First-principles data

| Compound | Space group | System | Theory | Calculated bandgap energy [eV] | lab value |
|---|---|---|---|---|---|
| AlB<sub>3</sub>N<sub>4</sub> | Imm2 | at 4 GPa | PBE+D3 | 1.84 | - |
| W<sub>4</sub>S<sub>5</sub>Se<sub>3</sub> | Cm | - | PBE+D3(BJ) | 0.87 | - |
| GeSSe | - | atomically thin sheet, +1% biaxial strain in its plane | LAK | 0.67 | - |
| Sc<sub>3</sub>In<sub>3</sub>GaN<sub>7</sub> | R3m | +2.25% biaxial strain in the (0001) plane, other dimensions held | DFT (PBEsol) | 0.59 | - |
| Ga<sub>4</sub>Al<sub>2</sub>P<sub>3</sub>Sb<sub>3</sub> | P-4m2 | - | HSE06@PBE | 0.88 | - |
| TaCl<sub>2</sub>I<sub>2</sub> | Immm | +4.5% shear strain between [010] and [100] | rev-vdW-DF2 | 1.01 | - |
| TiO<sub>2</sub> | Fm-3m | on the lattice of ZrO2 | PW91 | 0.97 | unstrained TiO2 (phase not stated): band gap 3.2 eV (pure) |
| InB<sub>2</sub>As<sub>3</sub> | P-6m2 | at 2 GPa | PBE+D3(BJ) | 0.00 | - |